Formula & Case & Theory & Sn(central)–O(leaving) bond length [angstrom] & Imaginary frequency magnitude [1/cm] \\
\hline
third transition state in the aqueous cleavage of the Sn-O bond of Sn(OH)3-OSn(OH)2CH3 (a cluster model of a tin-oxo resist) by H2O2 (keeping its O-O bond) & 3 further explicit waters, etchant at 1 mol/L, a path on which the metal first binds the new group; at this point: Sn-O breaks & B3LYP-D4/C-PCM & 3.291 & 61 \\